Computed values

[r2SCAN] AgAu6Sn in P-6m2, hexagonal: lightness in the CIE L*a*b* color space = 89, a* coordinate in CIELAB color space = -1, colour coordinate b* = 14, C*_ab = 14
[r2SCAN] Sn3P4 in C2/m, monoclinic: lightness in the CIE L*a*b* color space = 77, a* coordinate in CIELAB color space = -1, colour coordinate b* = 1, C*_ab = 1